Crystal  Space group  System  Method  Remark  Mean density of states in a window of roughly ±0.4 eV centred on EF [states/eV per atom]
SrPt2In2  P21/m  -  vdW-DF-cx  -  0.471
Ce4Cu3PtIn2  Amm2  -  DFT-PBEsol  doubtful: the average over energy may be far from the value at the Fermi level itself, and can even change the other way  3.658
PbO2  Pnma  Li substituting for Pb, 1 in 8  optB88-vdW  -  0.842
TaMoSi  P-62m  Mn substituting for Mo, 1 in 9  hybrid DFT (HSE06)  -  0.234
Sc4As3Te  Cmmm  I on the Te site (I_Te), site fraction 1/4  hybrid DFT (HSE06)  -  0.265
Ag3Hg  Pm-3m  Al on the Hg site (Al_Hg), site fraction 1/8  DFT-PBEsol  -  0.268
CaIrSn  P31m  As on the Sn site (As_Sn), site fraction 1/9  DFT (r2SCAN)  -  0.443
Zr2WMoS8  Pm  -  r2SCAN+D3(BJ)  -  0.517
ScZrSi  P4/nmm  neutral Sc vacancy defect (Vac_Sc), 24-atom supercell  HISS  -  0.502
Nb6IrSn  Pm-3  As substituting for Sn, 1 in 4  mBEEF  -  1.005
Hf3Fe2In  P4/mmm  neutral In vacancy defect (Vac_In), 24-atom supercell  DFT-PBEsol  -  0.804
Sn2Ge2SSe7  P1  -  rVV10  -  0.379